First-principles data

* CuZn2Mn3O8 in C2/m: r2SCAN atomic volume 10 Å³/atom